Simulation summary

With rev-vdW-DF2//r2SCAN+rVV10, we obtain for the reaction C4H9S* → C4H9* + S* at a full inhibitor layer of butanethiol (bound by BuSH → C4H9S* + ½ H2; 6.1 per nm²) on bare W(110) surface (1.48 nm² cell) (remark: r2SCAN+rVV10 missed its lab check on layers' densities and losses) an activation energy E$_{a}$ of 0.46 eV.